DFT results

Task: estimate the r2SCAN+rVV10 result for S on Sb's site in AlSb in F-43m.
Answer: Bader charge on S for defect charge state q = +1 -1.63 e and Bader charge on S for defect charge state q = 0 -1.69 e

Q: What does r²SCAN give for oxygen-site sulfur (S_{O}) in cubic O3Sc2 in Ia-3?
A: The Bader charge on S for defect charge state q = +6 is 2.58 e, the Bader charge on S for defect charge state q = +4 is 1.15 e, the Bader charge on S for defect charge state q = +2 is -0.21 e and the Bader charge on S for defect charge state q = 0 is -1.22 e.